Within PET-OMat-S (machine-learned potential), CaMn2P2 (space group No. 11) is found to have a volume of 16.2 Å³ per atom.
Cs4Ag2CuAuTe4 (space group No. 44) was studied in DFT (PBEsol), where its volume equals 34.9 Å³ per atom.
Cu4AlGaS6 (space group Cm) (+2.4% biaxial strain in the (001) plane) was studied in HSE06 hybrid DFT, where its volume equals 19.0 Å³ per atom.
Ta4AuIn3 (space group No. 123) was studied in vdW-DF2, where its volume equals 20.6 Å³ per atom.
Within GAM, Sr8Pt2PdAu (space group P-1) is found to have a volume of 41.1 Å³ per atom.
Li2TlI3 (space group P-4m2) (at 1 GPa) was studied in r2SCAN meta-GGA, where its volume equals 32.9 Å³ per atom.
Within SOGGA, AgMg2Ga (space group No. 160) is found to have a volume of 18.3 Å³ per atom.
Within EAM (force field), TiCoAl5 (space group No. 123) (remark: doubtful: it relaxed to a cell whose proportions differ from the given one's by over 8%) is found to have a volume of 17.2 Å³ per atom.
Within MACE-MPA-0 (machine-learned potential), Mn3FeNi2Al6 (space group No. 65) is found to have a volume of 12.5 Å³ per atom.
SrCaAl4O8 (space group No. 216) was studied in r²SCAN+D3(BJ)-ATM, where its volume equals 11.1 Å³ per atom.
InGaAl2P4 (space group P-42m) (+0.8% uniaxial strain along [001]) was studied in GFN1-xTB (tight binding), where its volume equals 22.7 Å³ per atom.
Within DFT (PBEsol), Li2AgGa3O6 (space group No. 12) is found to have a volume of 11.3 Å³ per atom.
Within DFT-LDA, F (space group No. 176) (at a pressure of 2 GPa) is found to have a volume of 10.6 Å³ per atom.
Within r²SCAN+SOC, Ti5WGa2 (space group No. 139) is found to have a volume of 16.0 Å³ per atom.
Within mBEEF, NiAl2 (space group No. 11) is found to have a volume of 13.2 Å³ per atom.
Cu2HgSnS2Te2 (space group Fmm2) was studied in HISS, where its volume equals 25.5 Å³ per atom.
Ti4RuPd (space group No. 123) (-1% equibiaxial strain in (001)) was studied in DFT (PBEsol), where its volume equals 15.0 Å³ per atom.
Pb3HgS3Te (space group No. 25) was studied in SevenNet-0 (machine-learned potential), where its volume equals 29.4 Å³ per atom.
Ti4LiCu (space group No. 65) was studied in r2SCAN meta-GGA, where its volume equals 15.7 Å³ per atom.
Within SCAN, Cs2BeO2 (space group I4/mmm) is found to have a volume of 24.3 Å³ per atom.
Within rVV10, Rb2Mg2H4ClF (space group No. 139) is found to have a volume of 16.2 Å³ per atom.
Within HSE06 hybrid DFT, Ca2Cd3Se4Te (space group Cm) (+2.25% uniaxial strain along [100]) is found to have a volume of 25.8 Å³ per atom.
Zr4PtCu (space group Cmmm) was studied in HSE06 hybrid DFT, where its volume equals 19.8 Å³ per atom.
MgSe (space group No. 160) ([1-100] axis strained uniaxially by +2%) was studied in PBEsol+D3(BJ), where its volume equals 26.1 Å³ per atom.